DFT (PBEsol) predicts that rhombohedral Al2Ga3InN6 (#146) (+3% equibiaxial strain in (0001), other strain components zero) has a directionally averaged hole effective mass (harmonic mean) of 0.453 m_e, a total energy per atom referenced to zero strain of 27.31 meV/atom and a half-trace of the in-plane stress tensor (compression negative) of 11.90 GPa.
DFT (LDA) predicts that rhombohedral HfSiC2 (#160) (remark: doubtful) has a directionally averaged hole effective mass (harmonic mean) of 1.156 m_e.
revPBE gives Mg4GeSiO8 (P3m1) a directionally averaged hole effective mass (harmonic mean) of 3.663 m_e.
mBJ predicts that β-Si3N4 ((10-10) in-plane biaxial strain of +1%) has a directionally averaged hole effective mass (harmonic mean) of 1.186 m_e.
DFT (PBEsol) gives monoclinic InYSi2O7 (#5) a directionally averaged hole effective mass (harmonic mean) of 2.494 m_e.
GLLB-SC predicts that trigonal ordered W0.75Mo0.25S0.5Se1.5 (#156) ((0001) in-plane biaxial strain of +0.8%) has a directionally averaged hole effective mass (harmonic mean) of 1.128 m_e.
DFT (PBEsol) predicts that orthorhombic ordered In0.5Ga0.5P0.5As0.5 (#24) (-1% uniaxial deformation along [010]) has a directionally averaged hole effective mass (harmonic mean) of 0.074 m_e, a total energy per atom referenced to zero strain of 0.516 meV/atom and a stress along the uniaxial loading direction (positive for tension) of -0.646 GPa.
DFT (PBEsol) predicts that monoclinic Zn4CdMgO6 (#10) (+1.6% equibiaxial strain in (001), other strain components zero) (remark: doubtful) has a directionally averaged hole effective mass (harmonic mean) of 0.726 m_e.
mBJ gives hexagonal ordered Mg0.2Zn0.8O (#186) a directionally averaged hole effective mass (harmonic mean) of 1.467 m_e.
SCAN gives monoclinic AlGa2LuO6 (#8) a directionally averaged hole effective mass (harmonic mean) of 0.965 m_e.
rev-vdW-DF2 gives Mg2Pb3S4Se (Imm2) (+3% biaxial strain in the (001) plane, other dimensions held) a directionally averaged hole effective mass (harmonic mean) of 0.420 m_e.
PBE+D3(BJ) gives monoclinic ordered SnS0.75Se1.25 (#8) (+2% equibiaxial strain in (100), other strain components zero) (remark: doubtful) a directionally averaged hole effective mass (harmonic mean) of 0.811 m_e.
DFT (r2SCAN) predicts that trigonal ordered W0.5Mo0.5Se0.5TeS0.5 (#156) (+1.5% equibiaxial strain in (0001), other strain components zero) has a directionally averaged hole effective mass (harmonic mean) of 0.909 m_e.
DFT (PBEsol) gives monoclinic ordered Mg0.375Cd0.125Zn0.5O (#6) (+2% uniaxial deformation along [001]) a directionally averaged hole effective mass (harmonic mean) of 0.670 m_e, a total energy per atom referenced to zero strain of 2.159 meV/atom and a stress along the uniaxial loading direction (positive for tension) of 2.920 GPa.
PBE+D3 predicts that monoclinic ordered Ge0.5Si0.5O2 (#4) (+3% uniaxial deformation along [100]) has a directionally averaged hole effective mass (harmonic mean) of 2.859 m_e.
DFT (PBEsol) gives BaSrZr2O6 (P4/mmm) (+1.6% uniaxial strain along [100], other dimensions held) (remark: doubtful) a directionally averaged hole effective mass (harmonic mean) of 1.251 m_e.
DFT (PBEsol) predicts that trigonal SnSi5C6 (#156) (at a pressure of 4.5 GPa) has a directionally averaged hole effective mass (harmonic mean) of 0.616 m_e.
DFT (LDA) gives calomel (HgCl) ((100) in-plane biaxial strain of +2%) (remark: doubtful) a directionally averaged hole effective mass (harmonic mean) of 0.699 m_e.
DFT (r2SCAN) predicts that orthorhombic VTaO5 (#63) (at the lattice parameters of TaNbO5) (remark: doubtful) has a directionally averaged hole effective mass (harmonic mean) of 1.593 m_e.
DFT (PBEsol) gives cubic ScRb3Cl6 (#225) (remark: doubtful) a directionally averaged hole effective mass (harmonic mean) of 2.545 m_e.
rSCAN gives wurtzite CdS (#186) ((11-20) in-plane biaxial strain of +1.2%) a directionally averaged hole effective mass (harmonic mean) of 0.388 m_e. Measurements on unstrained CdS (P63mc) find a hole mass of 0.8 m_e (density-of-states).
DFT (PBEsol) gives hexagonal LaYCl6 (#174) (remark: doubtful) a directionally averaged hole effective mass (harmonic mean) of 1.780 m_e.
DFT (PBE) gives monoclinic Cu7NaO4 (#12) (+3% shear, axes [010] and [001]) (remark: doubtful) a directionally averaged hole effective mass (harmonic mean) of 0.831 m_e.
DFT (PBE) gives orthorhombic ordered AlP0.75As0.25 (#38) a directionally averaged hole effective mass (harmonic mean) of 0.306 m_e, a shear modulus (VRH average) of 45.26 GPa, a Hill Young's modulus E_H of 113.9 GPa, a Poisson's ratio (Voigt–Reuss–Hill average) of 0.259 and an empirical Vickers hardness estimate of 6.834 GPa.